First-principles data

r2SCAN with semicore states predicts that a Zn atom (bonded to 5 O at 1.95 to 2.36 Å) in amorphous gallium-zinc oxide (2:1 Ga:Zn) (defect-free, melt-quenched sample 3) (remark: such values missed their lab check; a learned potential made the glass) has a ⁶⁷Zn NQCC (C_Q) of -15.6 MHz.